Computed values

interstitial-type O defect near the boundary of non-crystalline Al2O3 on non-crystalline InGa3Zn2O8, interface 1, 5.8 Å deep in a-InGa3Zn2O8, charge +2 bonded to 1 O, charge -2 bonded to 1 Ga + 2 In + 1 Zn / TASK (remark: one site in one model; the glass itself may hold the carrier; the defect moves or rebonds away from this site; its depth differs with its charge; the same calculation in HSE06 missed its lab check) / transition level above valence band of amorphous InGa3Zn2O8 (0/-2): 0.54 eV
In_Hf defect near the interface between amorphous HfO2 and the amorphous InGa3Zn2O8 beneath it, site in the amorphous HfO2 film, 5.7 Å off interface 1, CN = 7 (O) / HSE06 (remark: one site in one model; a metastable level; this method missed its lab check) / transition level above valence band of amorphous InGa3Zn2O8 (0/-1): 1.22 eV / transition level below conduction band of amorphous InGa3Zn2O8 (0/-1): 1.64 eV / transition level above valence band of amorphous HfO2 (0/-1): 0.70 eV / transition level below conduction band of amorphous HfO2 (0/-1): 4.86 eV